With r2SCAN, we obtain for monoclinic Al3BN4 [Cm] a maximum clamped-ion Pockels coefficient of 0.48 pm/V.